Calculated properties

Calculations on the (001) surface of Cs3CaSnCl7 [I4mm] with r²SCAN+rVV10 yield a surface energy σ of 0.15 J m⁻².
Calculations on the (101) surface of Sc2CO [I41/amd] with r²SCAN yield a surface energy σ of 1.65 J m⁻².